tetragonal potassium barium tantalum oxide (KBaTa2O6) (space group P4/mmm, No. 123)
functional: r2SCAN
ρ_calc: 7.96 g/cc
decomposition energy (negative if stable): 2 meV per atom
cohesion energy: 6.65 eV/atom
DOS(EF): 0.18 per eV per atom

monoclinic barium iron oxide (BaFe2O4) (space group C2, No. 5)
functional: r2SCAN+U
ρ_calc: 4.55 g/cc
experiment: BaFe2O4 (hexagonal, P63/mmc): density = 4.78 g/cm³ (298 K, X-ray)

tetragonal potassium gallium sulfide (KGaS2) (space group I-42d, No. 122)
functional: PBE
ρ_calc: 2.73 g/cc
decomposition energy (negative if stable): 45 meV per atom
cohesion energy: 3.42 eV/atom

Li17Cr7O24 (space group P1)
functional: r2SCAN
ρ_calc: 3.61 g/cc
cohesion energy: 4.69 eV/atom